Calculations on the TiN/o-Hf0.5Zr0.5O2/TiN stack in short circuit ((001)-oriented Pca2_1 film, Ti-terminated (111) electrodes) (8 cation planes thick, ordered alloy, rock-salt TiN strained to fit the film, abrupt single-domain model, polarization counted from cubic fluorite, with 1/2 O removed and 1/2 N added for each outermost cation at its top interface, polarized away from the top interface, at the interface that the polarization points toward) with r2SCAN+rVV10 (remark: not checked against measurements; the film became distorted at an interface; the film reconstructed here) yield an area-normalised count of contacts from film oxygen to electrode titanium of 22.7 per nm², a closest O(film)···Ti(electrode) contact of 2.09 angstrom, a mean contact distance between the film's oxygen and the electrode's titanium atoms of 2.18 angstrom, an area-normalised count of contacts from film hafnium to electrode titanium of 12.6 per nm², a closest Hf(film)···Ti(electrode) contact of 2.86 angstrom and a mean contact distance between the film's hafnium and the electrode's titanium atoms of 3.27 angstrom.
With r2SCAN+rVV10, we obtain for a shorted capacitor of polar (Pca21) HfO2 (001) between N-ended TiN(111) electrodes (8 cation planes thick, rock-salt TiN strained to fit the film, abrupt single-domain model, polarization counted from cubic fluorite, at the interface that the polarization points away from) (remark: not checked against measurements; an electrode reconstructed; the film reconstructed here) an area-normalised count of contacts from film oxygen to electrode titanium of 8.9 per nm², a closest O(film)···Ti(electrode) contact of 1.82 angstrom, a mean contact distance between the film's oxygen and the electrode's titanium atoms of 1.99 angstrom, an area-normalised count of contacts from film hafnium to electrode nitrogen of 1.3 per nm², a closest Hf(film)···N(electrode) contact of 2.16 angstrom and a mean contact distance between the film's hafnium and the electrode's nitrogen atoms of 2.16 angstrom.
With r2SCAN+rVV10, we obtain for the TiN/o-ZrO2/TiN stack in short circuit ((001)-oriented Pca2_1 film, Ti-terminated (111) electrodes) (8 cation planes thick, rock-salt TiN strained to fit the film, abrupt single-domain model, polarization counted from cubic fluorite, with 1/2 O removed and 1/2 F added for each outermost cation at its top interface, polarized toward the top interface, at the interface that the polarization points away from) (remark: not checked against measurements) an area-normalised count of contacts from film oxygen to electrode titanium of 22.5 per nm², a closest O(film)···Ti(electrode) contact of 2.08 angstrom, a mean contact distance between the film's oxygen and the electrode's titanium atoms of 2.15 angstrom, an area-normalised count of contacts from film zirconium to electrode titanium of 25.0 per nm², a closest Zr(film)···Ti(electrode) contact of 2.92 angstrom and a mean contact distance between the film's zirconium and the electrode's titanium atoms of 3.44 angstrom.